Calculated properties

When AuGaCl4 (space group P-1) is calculated with rev-vdW-DF2, the formation energy is -0.89 eV per atom. When LaWN3 (lanthanum tungsten nitride) (space group R3c) is calculated with DFT-PBE, the formation energy is -1.00 eV per atom. Experiment gives MoI3 (phase not stated) a formation enthalpy of -113 kJ/mol. When MoI3 (molybdenum triiodide) (space group P6_3/mcm) is calculated with r²SCAN+rVV10, the formation energy is -0.37 eV per atom. We ran r²SCAN+rVV10 on Li5PO (space group Pnma) and found that its formation energy is -1.27 eV per atom.